{"formula": "tetragonal tungsten disilicide (WSi2)", "sg": "I4/mmm, No. 139", "case": "F at a vacancy trap on the W sublattice, F uptake from HF with H2 evolution, at a site bordered by 1 Si, counting the cost of creating the vacancy by moving one W to its elemental phase", "xc": "r2SCAN", "remark": "not checked against measurements; vacancy energies converge slowly with the cell's size in this crystal", "energy of solution ΔE_sol (ZPE not included) [eV]": 4.30, "ZPE-corrected solution energy [eV]": 4.25}
{"formula": "amorphous SiO2 on monolayer MoS2", "case": "Si atom (bonded to 3 O at 1.62 to 1.66 Å and 1 Si at 2.35 Å; 1.6 Å from the defect's centre; 3.1 Å into the amorphous SiO2 from the interface) at an O vacancy (charge 0; 1.8 Å into the amorphous SiO2 from the interface) in a stack", "xc": "HSE06 on HSE06+D3(BJ) geometries", "remark": "one small model of the interface", "ground-state intrinsic atomic orbital charge q_IAO of Si [e]": 1.36}
{"formula": "monoclinic HfO2", "sg": "P21/c", "case": "Ba on Hf's site next to Si on Hf's site, charge -2, atom: O with 1 Si at 1.65 Å, 1 Hf at 2.17 Å and 1 Ba at 2.48 Å, 1.6 Å from the defect", "xc": "PBEsol ΔSCF on r2SCAN geometries", "remark": "such values missed their lab check", "O 1s XPS chemical shift vs. the equivalent site in the defect-free crystal [eV]": -0.61, "ΔE_B(O 1s) relative to the perfect-crystal O site average [eV]": -0.85}
{"formula": "rutile TiO2", "sg": "P42/mnm", "case": "Ni on Ti's site, charge +2, spin 1, about Cs symmetry, nucleus: O with 1 Ni at 1.87 Å and 2 Ti at 1.93 to 2.10 Å, 2.6 Å from the atom with the most spin", "xc": "HSE06", "remark": "a lower, rearranged state exists; the ground state is unsure", "site-projected net spin of p character (PAW sphere) [electrons]": 0.053}
{"formula": "GaP(001)-2×4 mixed-dimer surface, clean", "case": "reaction Si2H6(g) → SiH3* + SiH3* (dissociative adsorption; SiH3 goes to the Ga atom and SiH3 to the P atom) at the two atoms of one dimer (bare Ga and bare P), cell area 2.36 nm²", "xc": "HSE06-D3(BJ)//r2SCAN+rVV10", "remark": "r2SCAN+rVV10 missed its lab check on barriers; the path's product lies well above the lowest", "energy barrier relative to the adsorbed reactants [eV]": 0.95, "transition-state energy relative to the separated reactants [eV]": 0.39, "ΔE‡_rev [eV]": 0.50, "overall E_a (max. rise from any state to a later state) [eV]": 0.95}
{"formula": "vacant Al site near the interface of SiO2 on both polar faces of Al0.25Ga0.75N", "case": "IF 1, metal-face (0001) Al0.25Ga0.75N against SiO2, depth 3.1 Å in Al0.25Ga0.75N, NN: 4 N", "xc": "HSE06", "remark": "one site in one model; a metastable level; a broken-symmetry spin state; this method missed its lab check", "vertical charge transition level above the Al0.25Ga0.75N VBM (charge +1 → 0) [eV]": 1.34, "E_rel (q: +1 → 0, after the vertical transition) [eV]": 0.55, "vertical charge transition level above the Al0.25Ga0.75N VBM (charge 0 → +1) [eV]": 0.08, "E_rel (q: 0 → +1, after the vertical transition) [eV]": 0.70, "ΔQ = (Σ m_i ΔR_i²)^½ between charge states +1 and 0 [amu^½ Å]": 3.2}
{"formula": "Ru(0001) with one fcc-bound H atom per top-layer Ru atom", "case": "C atom (bonded to 2 H and 2 C; one of 2 alike) of intact adsorbed BuNH2, coverage 0.99 × 10¹⁴ cm⁻²", "xc": "RPBE ΔSCF on r2SCAN+rVV10 geometries", "remark": "not checked against measurements; the hole is probably overscreened in this small cell", "core-level C 1s binding-energy shift (relative to C bonded to 2 H and 2 C in gaseous BuNH2, a mean over 2 such atoms, after adding the adsorbate-free surface's work function) [eV]": -0.72}
{"formula": "reaction of adsorbed cyclo[CH2CHCHCHCHCHCHCH] with adsorbed O to adsorbed cyclo[CCHCH2CHCHCHCHCH] and OH on Rh(100)", "xc": "r2SCAN+rVV10//rev-vdW-DF2", "remark": "not checked against measurements", "ΔE_rxn (species adsorbed separately) [eV]": 0.18}